Calculated properties

CaSn3 [Pm-3m], (110) surface, ending in CaSn over 2 Sn
functional: r2SCAN
WF: 3.2 eV

Mg₂OSe (001) [Pmmn, no. 59], top layer MgSe, then O, from the bulk band edges
functional: r2SCAN
ionization potential (IP): 5.6 eV

Y₃CuSiS₇ [P6₃, no. 173], point defect Mg(Y)
functional: r²SCAN with HSE06 band edges
remark: further charges may be stable
zero-phonon line energy E_ZPL for capture of an electron by the defect with charge 0: 2.17 eV
Franck–Condon shift for electron capture at charge 0: 0.35 eV
⟨ħω⟩ (e⁻ capture, initial q = 0): 27 meV
lower-bound estimate of the Huang–Rhys parameter S for electron trapping in charge state 0: 12.8
classical nonradiative multiphonon (NMP) barrier for electron capture in charge state 0: 2.37 eV
peak emission energy Eem for electron capture at charge 0 (if radiative): 1.82 eV

Mg2Ir5GeB2 [P4/mbm], Ge and Mg on each other's sites, charge: 0
functional: r2SCAN
energy cost of swapping two nearby atoms: 2.05 eV

Pt₂SnS₆ [C2/m, no. 12], point defect V(Sn)
functional: HSE06
remark: further charges may be stable
transition level ε(0/+) measured from the VBM: 0.18 eV
transition level ε(0/+) measured down from the CBM: 1.75 eV
transition level ε(2-/0) measured from the VBM: 1.62 eV
transition level ε(2-/0) measured down from the CBM: 0.31 eV

Ba2InO3F [P4/nmm], O on F's site
functional: r²SCAN with HSE06 band edges
remark: further charges may be stable
spectral width of the emission at T = 300 K (e⁻ capture, initial q = 0): 0.59 eV

CsTeSe₃ [P2₁/c, no. 14], point defect N(Se), at (0.12, 0.6, 0.47), Wyckoff 4e, for the growth condition that minimizes the defect's E_f
functional: r²SCAN+rVV10 with HSE06 band edges
remark: further charges may be stable
defect formation energy of the +1 charge state for EF at the valence band edge: 3.69 eV
defect formation energy of the 0 charge state for EF at the valence band edge: 3.47 eV
defect formation energy of the -1 charge state for EF at the valence band edge: 3.69 eV

Y₂ZnO₄ [C2/m, no. 12], point defect Mg(Y), 4i site at (0.11, 0, 0.45)
functional: r²SCAN with HSE06 band edges
number of unpaired electrons in the +1 charge state: 0.00
number of unpaired electrons in the 0 charge state: 1
number of unpaired electrons in the -1 charge state: 0.00

HgCdS₂ (100) [Pna2₁, no. 33], top layer HgCdS₂, then HgCdS₂, from the bulk band edges
functional: HSE06
electron affinity χ: 5.0 eV

ZnIn2SnAs4 [I-42m], (110) surface, ending in ZnSnAs2 over As, from the bulk band edges
functional: r²SCAN+rVV10
electron affinity χ: 4.9 eV

baddeleyite-type hafnium(IV) oxide, nearest-neighbor Sc(Hf)–F(O) pair
functional: HSE06
binding energy for F(O)• + Sc(Hf)× → (F(O)–Sc(Hf))• (positive means attraction): 0.20 eV
binding energy for F(O)• + Sc(Hf)′ → (F(O)–Sc(Hf))× (positive means attraction): 0.54 eV
binding energy for F(O)× + Sc(Hf)′ → (F(O)–Sc(Hf))′ (positive means attraction): 0.40 eV

α-SnO [P4/nmm], F on O's site next to N on O's site
functional: r2SCAN
lowest energy found at a separation of 3.81 Å relative to the nearest-neighbor pair (charge state 0): 0.01 eV
lowest energy found at a separation of 4.94 Å relative to the nearest-neighbor pair (charge state 0): 0.16 eV

monoclinic ZrO2 [P21/c], Al on Zr's site next to F on O's site
functional: HSE06
binding energy for Al(Zr)× + F(O)• → (Al(Zr)–F(O))• (positive means attraction): 0.19 eV
binding energy for Al(Zr)′ + F(O)• → (Al(Zr)–F(O))× (positive means attraction): 0.65 eV

Ba3SrSb2O9 [P-1], K on Ba's site, site 2i at 0.36 0.68 0.6, in the growth that favours it most
functional: r²SCAN with HSE06 band edges
remark: further charges may be stable
defect formation energy with EF halfway between the VBM and CBM: -0.22 eV

alpha-Al2O3 [R-3c], Ge on Al's site next to Zr on Al's site
functional: PBE0
remark: some electrons of Ge_Al–Zr_Al(-4) may be the host's own; Ge_Al–Zr_Al(-4) may not be converged; the host may rearrange around Ge_Al–Zr_Al(-4); some electrons of Ge_Al(-3) may be the host's own
binding energy for Ge(Al)′′′ + Zr(Al)′ → (Ge(Al)–Zr(Al))′′′′ (positive means attraction): 0.99 eV

Mg₂AgSn (102) [P4/mmm, no. 123], top layer Mg, then AgSn
functional: r2SCAN
Mg surface-atom displacement along the outward normal, referenced to the slab center: 0.03 Å